Crystal, Symmetry, Case, Functional, avg. distance from Ge to its 5 NNs [Å]
PtPdZrSiGe, C222, 1/1 superlattice, r2SCAN, 2.443
Co4Y2SiGe, Amm2, 1/1 superlattice, PBEsol, 2.333